When ordered Sc0.5In0.5N [I4_1/amd] is calculated with DFT (PBE), the theoretical electronic band gap is 1.57 eV.